Li2ZnOSe (P4/mmm, no. 123) (+2.4% uniaxial strain along [100], other dimensions held) was studied in MACE-MPA-0 (machine-learned potential) (remark: without LO-TO splitting), where its maximum zone-center phonon frequency (no LO-TO splitting) equals 500 cm⁻¹.